Computed values

## Ba₂O₈ReV (I4̄, No. 82)
G₀W₀@r2SCAN results
min. Eg^dir (G0W0, r2SCAN start): 4.26 eV
difference between the direct and fundamental band gaps (G0W0 from r2SCAN): 0.02 eV

## BaFMgP (P4/nmm, No. 129)
r2SCAN meta-GGA results
theoretical band gap Eg: 2.1 eV

## As₆Hg₇MoOP₆ (P1, No. 1)
r2SCAN+rVV10 results
G-modulus: 8 GPa
Young modulus: 21 GPa

## ZnP₂O₆ (zinc metaphosphate) (C2/c, No. 15), interstitial ruthenium atom
the study of a defect (r2SCAN, against HSE06's band edges) results
mid-gap defect formation energy in the most favourable chemical-potential limit: 4.90 eV
Ru_i formation energy (EF at midgap, elemental Ru reference): 4.90 eV

## CdCu₁₅LaO₆₄Sr₃₉ (C2, No. 5)
r2SCAN+U results
magnetic moment: 0.0 μB per atom

## CaMgO₈W₂ (P2₁/c, No. 14)
an estimate of Ce³⁺'s light (r2SCAN+U ΔSCF and a learned potential's force constants, scaled to measurement) results
estimated Ce³⁺ 5d→4f emission energy: 2.79 eV

## BeCdTe₂ (P4̄m2, No. 115)
r2SCAN meta-GGA results
theoretical density: 5.48 g/cm³
energy above the lowest-energy combination of other phases: 62 meV atom⁻¹
cohesive energy per atom: 2.81 eV atom⁻¹

## AsCuO₄Tl₂ (P2₁, No. 4)
r2SCAN meta-GGA results
ε_elec from r2SCAN: 4.77

## GeTc₃ (P6₃/mmc, No. 194)
r2SCAN meta-GGA results
average volume per atom: 14 A^3/atom

## Ni₈Sc₆Zn₁₅ (Fm3̄m, No. 225), interstitial hydrogen atom
r2SCAN meta-GGA results
binding energy of an extra hydrogen atom to the host lattice: 0.79 eV
lattice volume expansion due to a single hydrogen interstitial: -0.7 Å³
change in total magnetization of the cell upon insertion of one H atom: 0.00 μ_B

## Al₃BeC₃₆LiSi₃₃ (Cm, No. 8)
r2SCAN meta-GGA results
heat of formation: -0.3 eV atom⁻¹

## BiO₃Sb (Pna2₁, No. 33)
r2SCAN meta-GGA results
G-modulus: 24 GPa
Young modulus: 55 GPa

## BiMo₂NaO₈ (I4̄, No. 82)
G0W0 with spin-orbit coupling results
theoretical band gap Eg: 3.8 eV

## As₄CdGe₂Mg (I4̄, No. 82)
HSE06 hybrid DFT results
theoretical band gap Eg: 1.1 eV

## BrClCu₄Te₂ (I4̄2m, No. 121)
r2SCAN meta-GGA results
average volume per atom: 23 A^3/atom

## Ag₄Al₄SnTe₁₆Zn₇ (P1, No. 1), treated as non-magnetic
HSEsol results
average volume per atom: 29 A^3/atom